Simulation summary

formula  space group  system  theory  substitution energy [eV]
WAl12  Im-3  Zr-on-Al substitution, on 1 of 24 sublattice sites  PET-OMAD-S (machine-learned potential)  -0.29